Computed values

shandite Rh3Sn2S2(10-11) [#166], a half layer of RhSn termination above S; r2SCAN; surface energy γ 1.03 J/m^2